Simulation summary

gaseous CdCl, name: cadmium monochloride; binary-encounter-Bethe (BEB) theory on G0W0 levels//ωB97X-D3(BJ) (remark: not checked against measurements); total electron-impact ionization cross section at 70 eV 8.58 Å²; total electron-impact ionization cross section at 100 eV 8.28 Å²; total electron-impact ionization cross section at 200 eV 6.64 Å²; total electron-impact ionization cross section at 500 eV 4.01 Å²; total electron-impact ionization cross section at 1000 eV 2.47 Å²
(010)-oriented β-Ga2O3 with a hydroxylated surface (terminal OH: 5.8 × 10¹⁴ cm⁻², bridging OH: 5.8 × 10¹⁴ cm⁻²), C atom (in C4H13N2OSn; bonded to 3 H and N; one of 4 alike) of the adsorbed product of the step O-Sn(NMe2)3* + H2O → O-Sn(NMe2)2(OH)* + HNMe2 (earlier: Sn(NMe2)4 binds at O-H and loses NMe2 as HNMe2), surface concentration Γ = 0.73 nm⁻²; r2SCAN on r2SCAN+rVV10 geometries (remark: the product may have lower forms); Bader charge of C (ground state) 0.37 e; Bader charge of C (with the core hole, counting its charge) -0.74 e; adsorbate's gain of Bader electrons with the core hole (which overstates the charge transfer) 0.17; range of the initial-state C 1s shifts over the like atoms (highest less lowest) 0.14 eV
wurtzite aluminum nitride in #186, Ga–S defect pair (Ga_Al–S_N), charge 0, spin 1/2, about Cs symmetry, nucleus: N with 3 Al at 1.85 to 1.89 Å and 1 Ga at 1.96 Å, 1.96 Å from the atom with the most spin, mean of 2 alike; PBEsol on HSE06 geometries; isotropic ¹⁴N hyperfine coupling a 47.7 MHz; axial ¹⁴N hyperfine coupling b (A∥ = a + 2b) 3.41 MHz; quadrupole coupling eQVzz/h of ¹⁴N 1.12 MHz; net spin on the atom (in its Voronoi cell) 0.083 electrons
glassy As2Se3, reaction As-Se + NH3 → As-NH2 + H-Se of one molecule with one As-Se bond, one representative site, d(As–Se) = 2.5 Å, ∠As–Se–As = 88°, attacked As bound to 3 Se, leaving Se to 2 As; PBE0-D3(BJ) on r2SCAN+rVV10 geometries (remark: a learned potential made the glass); calculated gap of the cell at Γ (before the molecule comes) 2.62 eV; calculated gap of the cell at Γ (with the molecule beside it, before it reacts) 2.60 eV
a-In–Ga–Zn–O with cation ratio In:Ga:Zn = 3:2:1, O atom (bonded to 2 In and 2 Ga; 3.23 Å from the defect) at an O vacancy with one H 2.9 Å away (charge -1; as H on metal; the missing O was bonded to 1 In, 1 Ga and 2 Zn; the metals nearest to the vacant site are Ga at 1.7 Å, In at 1.9 Å, Zn at 2.2 Å, Zn at 2.3 Å and In at 3.6 Å); HSE06 on r2SCAN geometries (remark: such values missed their lab check; a learned potential made the glass; it may ionize in a larger cell; metals trap two of the electrons, and in HSE06 such forms are almost never as stable as charge +1); quadrupole coupling C_Q of ¹⁷O 2.96 MHz
H3PO4-promoted aqueous-phase hydrolysis of the Si-N linkage in the SiF3-N(CH3)2 cluster representing SiCN, 3 extra explicit H2O, [etchant] = 1 M, associative pathway; ωB97M-V/SMD//B3LYP-D4 (remark: this method missed its lab check); Gibbs energy of the reactant complex relative to the separated reactants (25 °C) 25.4 kJ/mol; Gibbs energy of the first transition state relative to the separated reactants (Si-O forms and H transfer, 25 °C) 33.1 kJ/mol; Gibbs energy of the first intermediate relative to the separated reactants (adduct, 25 °C) -50.4 kJ/mol; Gibbs energy of the second transition state relative to the separated reactants (Si-O forms, 25 °C) -22.6 kJ/mol; Gibbs energy of the second intermediate relative to the separated reactants (adduct, 25 °C) -68.5 kJ/mol; Gibbs energy of the third transition state relative to the separated reactants (Si-O breaks and 2 H transfers, 25 °C) -9.0 kJ/mol
homogeneous gas-phase protolytic reaction between SiH2I2 and PH3 producing PH2SiH2I and HI; PBE0-D3(BJ)//ωB97X-D3(BJ); reaction enthalpy at 298 K 50.2 kJ/mol
wurtzite gallium nitride in #186, Be–vacancy defect pair (Be_Ga–Vac_N), charge +2, Cs symmetry, local vibrational mode: the highest of 5; RPBE at r2SCAN's lattice; harmonic wavenumber 835 cm-1